Calculated properties

amorphous InGaZnO₄ quenched at 3 K/ps, Ga atom (bonded to 4 O; 2.67 Å from the defect) at an O vacancy (charge +2; the missing O was bonded to 1 In, 1 Ga and 2 Zn; nearest metals Zn at 2.2 Å, In at 2.5 Å, Ga at 2.7 Å, Zn at 3.0 Å and In at 3.5 Å) / DFT (r2SCAN) (remark: not checked against measurements; a learned potential made the glass; includes a lasting rearrangement of the glass; without the cell's charged background, about 0.2 eV higher per unit of positive charge; with the core hole its sign may differ) / Ga 1s binding energy shift in the initial-state approximation, relative to the Ga mean in the pristine film: 0.33 eV / initial-state gallium 1s core-electron binding energy minus that of the same atom without the defect: 0.45 eV
amorphous Ga₂O₃, Ga atom (with a share of the trapped electrons; neighbours O at 1.87, 2.00, 2.02 and 2.16 Å; nearest metal Ga at 2.40 Å; 3.44 Å from the defect) at interstitial H (charge -1; as a hydroxyl; nearest metals Ga at 2.5 Å, Ga at 2.5 Å, Ga at 2.6 Å, Ga at 2.7 Å and Ga at 2.7 Å) / DFT (r2SCAN) (remark: not checked against measurements; a learned potential made the glass; metals trap two of the electrons, and in HSE06 such forms are almost never as stable as charge +1; includes a lasting rearrangement of the glass; without the cell's charged background, about 0.2 eV higher per unit of positive charge; with the core hole its sign may differ) / Ga 1s binding energy shift in the initial-state approximation, relative to the Ga mean in the pristine film: -0.14 eV / initial-state gallium 1s core-electron binding energy minus that of the same atom without the defect: -0.02 eV
amorphous In-Ga-Zn-O (In:Ga:Zn = 3:1:1), Ga atom (bonded to 4 O; 3.44 Å from the defect) at an O vacancy holding one H (charge +1; as H on metal; the missing O was bonded to 2 In and 2 Zn; nearest metals Zn at 1.8 Å, In at 2.2 Å, Zn at 2.6 Å, In at 3.1 Å and Ga at 3.1 Å) / DFT (r2SCAN) (remark: not checked against measurements; a learned potential made the glass; without the cell's charged background, about 0.2 eV higher per unit of positive charge; with the core hole its sign may differ) / Ga 1s binding energy shift in the initial-state approximation, relative to the Ga mean in the pristine film: 0.04 eV / initial-state gallium 1s core-electron binding energy minus that of the same atom without the defect: -0.06 eV
amorphous In-Ga-Zn oxide (In:Ga:Zn = 1:1:2), Ga atom (bonded to 4 O; 3.74 Å from the defect) (the lower in shift of 2 such) at an O vacancy holding one H (charge +1; as H on metal; the missing O was bonded to 1 In and 2 Zn; nearest metals Zn at 1.8 Å, Zn at 1.9 Å, In at 2.8 Å, Zn at 2.8 Å and Zn at 3.3 Å) / DFT (r2SCAN) (remark: not checked against measurements; a learned potential made the glass; without the cell's charged background, about 0.2 eV higher per unit of positive charge; with the core hole its sign may differ) / Ga 1s binding energy shift in the initial-state approximation, relative to the Ga mean in the pristine film: -0.34 eV / initial-state gallium 1s core-electron binding energy minus that of the same atom without the defect: -0.04 eV
amorphous In-Ga-Zn oxide (In:Ga:Zn = 2:1:1), Ga atom (bonded to 4 O; 3.70 Å from the defect) at interstitial H (charge +1; as a hydroxyl; nearest metals Ga at 2.4 Å, In at 2.5 Å, Zn at 2.6 Å, In at 2.6 Å and Zn at 3.0 Å) / DFT (r2SCAN) (remark: not checked against measurements; a learned potential made the glass; without the cell's charged background, about 0.2 eV higher per unit of positive charge; with the core hole its sign may differ) / Ga 1s binding energy shift in the initial-state approximation, relative to the Ga mean in the pristine film: 0.05 eV / initial-state gallium 1s core-electron binding energy minus that of the same atom without the defect: -0.13 eV
non-crystalline In-Ga oxide of metal composition In:Ga = 1:1, Ga atom (neighbours O at 1.85, 1.87 and 1.88 Å; H at 1.54 Å; nearest metal Ga at 3.00 Å; 1.54 Å from the defect) at an O vacancy holding one H (charge -1; as H on metal; the missing O was bonded to 2 In and 1 Ga; nearest metals In at 1.8 Å, In at 2.1 Å, Ga at 2.1 Å, In at 3.7 Å and Ga at 3.7 Å) / DFT (r2SCAN) (remark: not checked against measurements; a learned potential made the glass; metals trap two of the electrons, and in HSE06 such forms are almost never as stable as charge +1; without the cell's charged background, about 0.2 eV higher per unit of positive charge; with the core hole its sign may differ) / Ga 1s binding energy shift in the initial-state approximation, relative to the Ga mean in the pristine film: -0.13 eV / initial-state gallium 1s core-electron binding energy minus that of the same atom without the defect: 0.01 eV
amorphous In-Ga-Zn-O (In:Ga:Zn = 4:2:3), Ga atom (bonded to 4 O; 2.98 Å from the defect) at interstitial H (charge -1; as a hydroxyl; nearest metals Ga at 2.4 Å, Zn at 2.6 Å, Zn at 2.8 Å, In at 2.9 Å and Ga at 3.0 Å) / DFT (r2SCAN) (remark: not checked against measurements; a learned potential made the glass; metals trap two of the electrons, and in HSE06 such forms are almost never as stable as charge +1; without the cell's charged background, about 0.2 eV higher per unit of positive charge; with the core hole its sign may differ) / Ga 1s binding energy shift in the initial-state approximation, relative to the Ga mean in the pristine film: 0.08 eV / initial-state gallium 1s core-electron binding energy minus that of the same atom without the defect: 0.20 eV
non-crystalline Ga-Zn oxide of metal composition Ga:Zn = 5:1, Ga atom (bonded to 5 O; 3.07 Å from the defect) at interstitial H (charge +1; as a hydroxyl; nearest metals Ga at 2.5 Å, Ga at 2.5 Å, Zn at 2.6 Å, Zn at 2.9 Å and Ga at 3.1 Å) / DFT (r2SCAN) (remark: not checked against measurements; a learned potential made the glass; without the cell's charged background, about 0.2 eV higher per unit of positive charge; with the core hole its sign may differ) / Ga 1s binding energy shift in the initial-state approximation, relative to the Ga mean in the pristine film: 0.37 eV / initial-state gallium 1s core-electron binding energy minus that of the same atom without the defect: 0.07 eV
amorphous Ga-Zn oxide (Ga:Zn = 2:1), Ga atom (bonded to 4 O; 3.12 Å from the defect) at interstitial H (charge -1; as H on metal; nearest metals Zn at 1.7 Å, Zn at 1.8 Å, Zn at 1.9 Å, Ga at 3.1 Å and Ga at 3.5 Å) / DFT (r2SCAN) (remark: not checked against measurements; a learned potential made the glass; usually not the lowest form at this charge; includes a lasting rearrangement of the glass; without the cell's charged background, about 0.2 eV higher per unit of positive charge; with the core hole its sign may differ) / Ga 1s binding energy shift in the initial-state approximation, relative to the Ga mean in the pristine film: 0.02 eV / initial-state gallium 1s core-electron binding energy minus that of the same atom without the defect: 0.00 eV
amorphous In-Ga-Zn-O (In:Ga:Zn = 1:3:2), Ga atom (bonded to 4 O; 3.38 Å from the defect) at interstitial H (charge +1; as a hydroxyl; nearest metals Ga at 2.3 Å, Zn at 2.4 Å, Ga at 3.3 Å, Zn at 3.3 Å and Zn at 3.4 Å) / DFT (r2SCAN) (remark: not checked against measurements; a learned potential made the glass; without the cell's charged background, about 0.2 eV higher per unit of positive charge; with the core hole its sign may differ) / Ga 1s binding energy shift in the initial-state approximation, relative to the Ga mean in the pristine film: 0.52 eV / initial-state gallium 1s core-electron binding energy minus that of the same atom without the defect: 0.05 eV
amorphous Ga-Zn oxide (Ga:Zn = 1:1), Ga atom (neighbours O at 1.81, 1.81, 1.83 and 1.88 Å; nearest metal Zn at 2.93 Å; 2.37 Å from the defect) at interstitial H (charge +1; as a hydroxyl; nearest metals Ga at 2.4 Å, Ga at 2.5 Å, Ga at 2.5 Å, Zn at 2.6 Å and Zn at 2.7 Å) / DFT (r2SCAN) (remark: not checked against measurements; a learned potential made the glass; without the cell's charged background, about 0.2 eV higher per unit of positive charge; with the core hole its sign may differ) / Ga 1s binding energy shift in the initial-state approximation, relative to the Ga mean in the pristine film: 0.39 eV / initial-state gallium 1s core-electron binding energy minus that of the same atom without the defect: 0.64 eV
amorphous In-Ga-Zn-O (In:Ga:Zn = 3:1:2), Ga atom (bonded to 4 O; 3.40 Å from the defect) at an O vacancy (charge 0; the missing O was bonded to 4 In; nearest metals In at 1.7 Å, In at 2.1 Å, In at 2.2 Å, In at 2.4 Å and Ga at 3.4 Å) / DFT (r2SCAN) (remark: not checked against measurements; a learned potential made the glass; includes a lasting rearrangement of the glass; with the core hole its sign may differ) / Ga 1s binding energy shift in the initial-state approximation, relative to the Ga mean in the pristine film: -0.07 eV / initial-state gallium 1s core-electron binding energy minus that of the same atom without the defect: 0.00 eV